r2SCAN gives W5Mo [Cmmm] a lattice constant a of 3.170 Å, a lattice constant b of 13.43 Å, a lattice constant c of 4.471 Å, a density of 17.71 g/cm³, a mean distance to the nearest neighbour of 2.741 Å and a mean distance from W to its 8 nearest neighbours of 2.742 Å.